With r2SCAN+rVV10, we obtain for triclinic C13H10Br2FNO (space group P-1, no. 2) an elastic constant (C44) of 2.4 GPa, an elastic constant (C55) of 2.9 GPa, an elastic constant (C66) of 5.8 GPa, an elastic constant (C14) of 0.1 GPa, an elastic constant (C15) of 0.9 GPa and an elastic constant (C16) of -0.5 GPa.
With r2SCAN meta-GGA, we obtain for orthorhombic La3Ir4P4 (lanthanum iridium phosphide) (space group Immm, no. 71) an elastic constant (C44) of 84.6 GPa, an elastic constant (C55) of 75.9 GPa and an elastic constant (C66) of 93.3 GPa.
Calculations on monoclinic HfZr5N4 (hafnium zirconium nitride) (space group C2/m, no. 12) with r2SCAN meta-GGA yield an elastic constant (C11) of 334 GPa, an elastic constant (C12) of 128 GPa, an elastic constant (C13) of 145 GPa, an elastic constant (C22) of 353 GPa, an elastic constant (C23) of 87.6 GPa and an elastic constant (C33) of 327 GPa.
With r2SCAN meta-GGA, we obtain for Sc2Pd5Ga (space group Pbam) an elastic constant (C11) of 205 GPa, an elastic constant (C12) of 114 GPa, an elastic constant (C13) of 126 GPa, an elastic constant (C22) of 206 GPa, an elastic constant (C23) of 142 GPa and an elastic constant (C33) of 180 GPa.
With r2SCAN meta-GGA, we obtain for monoclinic SrTiP2O8 (space group C2/m, no. 12) an elastic constant (C44) of 60.6 GPa, an elastic constant (C55) of 43.6 GPa, an elastic constant (C66) of 58.6 GPa, an elastic constant (C15) of -18.6 GPa, an elastic constant (C25) of -22.3 GPa and an elastic constant (C35) of -9.6 GPa.
Calculations on monoclinic NdCoC2 (neodymium cobalt carbide) (space group Cc, no. 9) with r2SCAN meta-GGA yield an elastic constant (C46) of 4.9 GPa.
With r2SCAN meta-GGA, we obtain for triclinic BaCr10S16 (barium chromium sulfide) (space group P-1, no. 2) an elastic constant (C11) of 148 GPa, an elastic constant (C12) of 31.8 GPa, an elastic constant (C13) of 33.7 GPa, an elastic constant (C22) of 111 GPa, an elastic constant (C23) of 37.7 GPa and an elastic constant (C33) of 98.5 GPa.
With r2SCAN meta-GGA, we obtain for tetragonal Ca-Pd-Cu-Al compound Ca2Pd3CuAl4 (space group P-4m2, no. 115) an elastic constant (C11) of 124 GPa, an elastic constant (C12) of 60.8 GPa, an elastic constant (C13) of 84.8 GPa, an elastic constant (C33) of 109 GPa, an elastic constant (C44) of 17.7 GPa and an elastic constant (C66) of 18.2 GPa.
Calculations on monoclinic Y-Pt-Cu compound Y8PtCu2 (space group C2/m, no. 12) with r2SCAN meta-GGA yield an elastic constant (C11) of 83.3 GPa, an elastic constant (C12) of 36.8 GPa, an elastic constant (C13) of 45.0 GPa, an elastic constant (C22) of 92.4 GPa, an elastic constant (C23) of 38.3 GPa and an elastic constant (C33) of 88.5 GPa.
Calculations on monoclinic SrPuO4 (strontium plutonium oxide) (space group C2/m, no. 12) with r2SCAN meta-GGA yield an elastic constant (C11) of 177 GPa, an elastic constant (C12) of 122 GPa, an elastic constant (C13) of 88.2 GPa, an elastic constant (C22) of 214 GPa, an elastic constant (C23) of 96.9 GPa and an elastic constant (C33) of 212 GPa.
With r2SCAN meta-GGA, we obtain for monoclinic PtCuTeO6 (space group C2/c, no. 15) an elastic constant (C44) of 21.9 GPa, an elastic constant (C55) of 46.7 GPa, an elastic constant (C66) of 77.6 GPa, an elastic constant (C15) of 46.3 GPa, an elastic constant (C25) of -9.7 GPa and an elastic constant (C35) of 36.8 GPa.
Calculations on Li3AlMo2O6(AsO4)2 (space group P-1) with r2SCAN meta-GGA yield an elastic constant (C24) of 14.6 GPa, an elastic constant (C25) of -0.3 GPa, an elastic constant (C26) of -18.7 GPa, an elastic constant (C34) of 18.0 GPa, an elastic constant (C35) of 7.5 GPa and an elastic constant (C36) of -11.3 GPa.
With r2SCAN meta-GGA, we obtain for tetragonal Y2FeAl4Ge2 (yttrium iron aluminum germanide) (space group I4/mmm, no. 139) an elastic constant (C11) of 180 GPa, an elastic constant (C12) of 53.5 GPa, an elastic constant (C13) of 41.6 GPa, an elastic constant (C33) of 196 GPa, an elastic constant (C44) of 58.2 GPa and an elastic constant (C66) of 71.7 GPa.
Calculations on orthorhombic Ba3Sb (barium antimonide) (space group Pnma, no. 62) with r2SCAN+rVV10 yield an elastic constant (C11) of 34.8 GPa, an elastic constant (C12) of 15.0 GPa, an elastic constant (C13) of 11.1 GPa, an elastic constant (C22) of 25.1 GPa, an elastic constant (C23) of 8.3 GPa and an elastic constant (C33) of 21.3 GPa.
With r2SCAN+rVV10, we obtain for triclinic C2H7O2N3 (space group P-1, no. 2) an elastic constant (C24) of -6.9 GPa, an elastic constant (C25) of 2.5 GPa, an elastic constant (C26) of 14.8 GPa, an elastic constant (C34) of -3.9 GPa, an elastic constant (C35) of 2.1 GPa and an elastic constant (C36) of -3.2 GPa.
Calculations on AgP10 (space group P-1) with r2SCAN+rVV10 yield an elastic constant (C24) of -24.1 GPa, an elastic constant (C25) of 1.7 GPa, an elastic constant (C26) of -5.8 GPa, an elastic constant (C34) of -40.0 GPa, an elastic constant (C35) of -3.0 GPa and an elastic constant (C36) of -2.5 GPa.